First-principles data

| compound | space group | system | method | remark | result |
|---|---|---|---|---|---|
| R3m phase of InGaZnO₄ with boron impurities occupying 6.25% of the zinc lattice sites (7.7×10²⁰ per cm³) | - | crystal with Ga and Zn in separate layers, periodic array of neutral dopants, at the undoped r2SCAN lattice, site symmetry m | r²SCAN | not checked against measurements; another form is close in energy, and other methods may prefer it | mean NN distance dNN of B 1.544 angstrom; length of the shortest bond to boron 1.532 angstrom; longest bond length around B 1.551 angstrom; off-site displacement of the boron atom 0.08 angstrom; ⟨dNN⟩ of the replaced atom in the pure host 1.987 angstrom; mean linear strain ε_lin if the fixed-cell constraint were released -0.235 % |
| amorphous In-Ga mixed oxide with a molar In-to-Ga ratio of 1:5 | - | O atom (neighbours Ga at 1.82 Å (which has 4 O), In at 2.12 Å (6 O), In at 2.20 Å (6 O)), defect-free, quenched sample 7, 1 eV broadening, energy scale calibrated to ZnO's measured peak | r2SCAN with half a core hole | such values missed their lab check; a learned potential made the glass | oxygen K-edge XAS onset (0.25 Mb cross-section threshold) 531.84 eV; centroid energy of the O K-edge absorption spectrum between 528 and 548 eV 538.88 eV; E_peak (O K-edge XAS, peak 1 of 4) 534.0 eV; energy of the 2nd of 4 maxima in the oxygen K-edge X-ray absorption spectrum 536.4 eV; photon energy at the 3rd of 4 O K-edge absorption maxima 539.1 eV; 4th peak energy in O K-XANES (of 4 peaks) 544.3 eV |
| Si(100)-(2×1), with one F on each dimer atom | - | etch step (*Si)GeF3 → *SiF + GeF2(g) (GeF2 leaving; once the site has reacted with 2 F2; Ge in place of the reacting Si atom), 1.18 nm² cell | HSE06-D3(BJ)//r2SCAN+rVV10 | r2SCAN+rVV10 missed its lab check on barriers | activation energy 1.20 eV |
| Zn-doped GaAlAs₂ (P-4m2, 1.4×10²¹ cm⁻³, 12.5% of Ga sites substituted) | - | ordered alloy, periodic array of neutral dopants, at the undoped r2SCAN lattice, no spin-orbit coupling | TASK on r2SCAN geometries | not checked against measurements | Fermi level penetration into the valence band (rigid bands of the pure host, same hole density) 0.296 eV; D(EF) for rigid bands of the pure host at matched hole density 7.4e+21 per eV per cm³ |
| A-La₂O₃ | - | Hf_La-Zr_La associate, charge +1, spin 1/2, about Cs symmetry, nucleus: La with 7 O at 2.38 to 2.89 Å, 3.49 Å from the atom with the most spin, mean of 2 alike | HSE06 | this charge is never the stable one | spin-up minus spin-down electron count in the atom's Voronoi cell 0.099 electrons; s contribution to the site's PAW-sphere spin magnetisation 0.001 electrons; p-orbital spin population in the atom's PAW sphere 0.004 electrons; d-orbital spin population in the atom's PAW sphere 0.039 electrons; Nf↑ − Nf↓ in the atom's PAW sphere 0.010 electrons |
| C diffusion along the Σ13 (320)[001] symmetric tilt grain boundary in fcc Cu | - | - | RPBE | the same calculation in r2SCAN missed its lab check | Arrhenius activation energy for diffusion along [001], including any point-defect formation term 0.65 eV; Arrhenius activation energy for diffusion along [23̄0], including any point-defect formation term 1.10 eV; activation energy difference relative to bulk diffusion, along the easiest direction -0.41 eV; Ea,gb(min) − Ea,bulk + ΔE_seg -0.92 eV |
| alpha-Al₂O₃ | - | C_O-Cl_O associate, charge 0, spin 1/2, about C1 symmetry, nucleus: O with 4 Al at 1.86 to 1.96 Å, 2.69 Å from the atom with the most spin | r2SCAN on HSE06 geometries | - | nuclear quadrupole coupling constant of ¹⁷O 2.15 MHz; spin-up minus spin-down electron count in the atom's Voronoi cell 0.041 electrons |
| gas-phase dissociation CrCp(CO)2(NO) → CrCp(CO)2 + NO | - | - | B2GP-PLYP-D3(BJ)//ωB97X-D3(BJ) | not checked against measurements; the double hybrid and the other functionals disagree; spin-contaminated | D_0 4.58 eV |
| OH-terminated α-cristobalite SiO₂(101) with 4.9 single Si-OH groups per nm² | - | band of the antisymmetric C-H stretch of CH3 bonded to N (the lower in wavenumber of 2 such; 7 modes per cell) at the reacting site before the step O-Mo(NMe2)3* → O-MoH(NMe2)2* + MeN=CH2 (earlier: Mo(NMe2)4 binds at O-H and loses NMe2 as HNMe2), 1.6 nm² cell | rev-vdW-DF2 | such values missed their lab check in r2SCAN+rVV10 | harmonic band position averaged over modes with intensities as weights 2936 cm^-1 |
| wurtzite GaN | P63mc | O on N's site next to a vacancy of N, net spin 0 μB at charge +2 and 1 μB at charge +1, in a metastable form at charge +2 | DD-r2SCAN | the pair isn't bound at some charges | mass-weighted displacement ΔQ between charge states +2 and +1 2.83 amu^½ Å; peak atomic displacement for the +2/+1 charge-state pair 0.18 angstrom |
| bixbyite In₂O₃ | Ia3̄, #206 | Ga_In-Mo_In associate, charge +3, on the In site with 6 O at 2.13 to 2.23 Å, atom: Mo with 6 O at 1.81 to 2.17 Å, part of the defect | r²SCAN | - | QTAIM atomic charge of Mo in the ground state 2.79 e |
| amorphous Ga-Zn mixed oxide with a molar Ga-to-Zn ratio of 5:1 | - | O atom (neighbours Ga at 1.88 Å (which has 3 O), Ga at 1.91 Å (4 O), Ga at 2.04 Å (4 O); 2.8 Å from the defect) at an O vacancy holding one H (charge 0; as H on metal; the missing O was bonded to 2 Ga and 1 Zn; nearest metals Ga at 1.8 Å, Zn at 2.0 Å, Ga at 2.2 Å, Ga at 2.6 Å and Ga at 2.8 Å) | r²SCAN | not checked against measurements; a learned potential made the glass; it may ionize in a larger cell; this form is never the stable one in HSE06 | ¹⁷O isotropic hyperfine coupling constant -131 MHz; smallest-magnitude principal value of the ¹⁷O hyperfine tensor -117 MHz; intermediate-magnitude ¹⁷O A-tensor principal component -117 MHz; largest-magnitude ¹⁷O A-tensor principal component -158 MHz |
| β-Si₃N₄(0001) with NH₂ and NH coverages of 6.0 and 6.0 nm⁻² | - | band of the rock of NH2 bonded to Si (mixed with the motion of the slab's own bonds; 7 modes per cell) at the reacting site before the step N-H* + MoF6 → N-MoF5* + HF, 1.5 nm² cell | GGA-PBEsol | such values missed their lab check in r2SCAN+rVV10; other bonds also changed, which the equation doesn't show | harmonic band position averaged over modes with intensities as weights 873 cm^-1 |
| SnS-type PbGeSSe monolayer in which Ge and S sit on the upper side and Pb and Se on the lower side | - | second-lowest form kept from a search in a 2×2 cell, on the polar form's lattice, space group Cmm2 | r2SCAN+rVV10 | not checked against measurements; only roughly relaxed, and may have returned to the polar or another known form | energy difference ΔE relative to the polar phase -3.00 meV per 4-atom cell; magnitude of the vacuum-level difference across it 1.27 V; distance between the top and bottom atomic planes 2.81 angstrom |
| gas-phase dissociation SeCl(OSiMe3)⁻ → SeCl⁻ + OSiMe3 | - | - | ωB97M-V//ωB97X-D3(BJ) | not checked against measurements | dissociation energy D_0 2.24 eV |
| SrF₂ | Fm3̄m, #225 | mode I cleavage on (211), fluorite-type structure, cut between atomic planes 1.18 Å apart, with Sr and F outermost on both sides | r²SCAN | not checked against measurements; the clean faces are a reconstruction, which may need heat to form | Griffith work of fracture after relaxation in a 1×1 in-plane cell (both fracture surfaces together) 1.344 J/m² |